Computed values

compound & space group & system & functional & remark & result \\
\hline
V_O defect in amorphous InGaZnO$_4$ generated with a cooling rate of 3 K/ps & - & average over sites & HISS & a learned potential made the glass; not checked against measurements; leaves out sites that trap nothing, so probably too deep for the whole film; some of its traps are shallow in r2SCAN, and may ionise in a larger cell & (2+/0) transition level below the conduction band 0.20 eV; E$_C$ − ε(+2/0) after any downhill hop in each charge state 0.07 eV; ε(+2/0) referenced downward from E$_{CBM}$, both charge states constrained to one site 0.48 eV \\
alpha-quartz SiO2 & P3221 & Be on Si's site, in its lowest form at each charge & HSE06 & the supercell may bias an open shell's anisotropy; not checked against measurements & lowest diagonal component of the elastic dipole tensor in its principal axes, for charge state -1 and a Fermi level at the valence band edge (positive if it swells the crystal) -3.6 eV; intermediate principal double-force moment of the defect (elastic dipole, positive = expansive), charge -1, Fermi level at the top of the valence band 1.3 eV; P$_{max}$(q = -1, E$_F$ = E$_{VBM}$), largest eigenvalue of the elastic dipole tensor (positive = expansion) 5.1 eV \\
pristine (100) surface of TiN & - & reaction [C4H10O3P]* + Ru(chd)(CO)3 → [C4H10O3P]Ru(chd)(CO)2* + CO (Ru(chd)(CO)3 = tricarbonyl(1,3-cyclohexadiene)ruthenium) at a full inhibitor layer of butylphosphonic acid (bound by BuPO3H2 → PC4H10O3* + ½ H2; 5.6 per nm²), A = 1.78 nm² per cell & r2SCAN+rVV10 & not checked against measurements; from a constrained structure, not a true saddle & E$_{TS}$ relative to the separated reactants 7.70 eV \\
HfMo2 & Fd-3m & (110) top surface, current in that plane and perpendicular to [1-10], single crystal with fully diffuse surfaces & r2SCAN + a Boltzmann size-effect model & not checked against measurements; its bulk resistivity comes from a calculation that missed its lab check & line resistivity at 295 K (5 nm CD, aspect ratio 1) 38.0 μΩ cm; line resistivity at 295 K (10 nm CD, aspect ratio 1) 25.0 μΩ cm; line resistivity at 295 K (20 nm CD, aspect ratio 1) 18.3 μΩ cm \\
gaseous NiO2⁺ & - & cation of: nickel dioxide & ωB97M-V//ωB97X-D3(BJ) & spin-contaminated & multiplicity of the most stable spin state 2 \\
electron attachment to an isolated SnH(OH)$_2$ molecule with dissociation into neutral SnH(OH) and the OH⁻ anion & - & - & PBE0-D3(BJ)//ωB97X-D3(BJ) & not checked against measurements & thermodynamic energy threshold E$_{thr}$ at 0 K 0.78 eV \\
the gas-phase reaction Al(OiPr)3 + H2O → Al(OH)(OiPr)2 + iPrOH & - & - & PBE0-D3(BJ) & not checked against measurements & reaction enthalpy at 298 K 2.1 kJ/mol; entropy of reaction at 298 K and 1 bar 45 J/(mol K) \\
CaPdPb & Pnma & structure optimized with r2SCAN, axes chosen so that c > a > b & r2SCAN + Boltzmann transport with a constant relaxation time & this method missed its lab check on Hall coefficients for a constant mean free path & 295 K ordinary Hall coeff. (low field, B along a, − for electrons, + for holes) 0.135 ×10⁻¹⁰ m³/C; ordinary R$_H$ at 295 K (H ∥ b, low-field limit, negative if electron-like) -4.17 ×10⁻¹⁰ m³/C; low-field ordinary Hall coefficient R$_H$ at 295 K for B ∥ c -4.38 ×10⁻¹⁰ m³/C; orientation-averaged normal Hall coefficient at 295 K (low field, negative for n-type conduction) -2.81 ×10⁻¹⁰ m³/C \\